Calculated properties

compound & system & theory & average Sn–host bond length in the topmost atomic layer [Å] & avg. Sn-host bond length (Sn in atomic layer 2) [Å] & mean length of the Sn atom's bonds to the host (in the third atomic layer (between the dimer rows)) [Å] & mean length of the Sn atom's bonds to the host (in the third atomic layer (under a dimer row)) [Å] & mean length of the Sn atom's bonds to the host (in the fourth atomic layer (between the dimer rows)) [Å] & mean length of the Sn atom's bonds to the host (in the fourth atomic layer (under a dimer row)) [Å] \\
\hline
biaxially strained (−1.5%) clean Si(001)-(2×1) & neutral Sn atom on Si's site, in-plane supercell area 2.29 nm² & r²SCAN+rVV10 & 2.67 & 2.58 & 2.54 & 2.74 & 2.54 & 2.52 \\